First-principles data

r2SCAN+U predicts that CrFe2O5 (C2/c) has an elastic stiffness constant C46 of 5.7 GPa.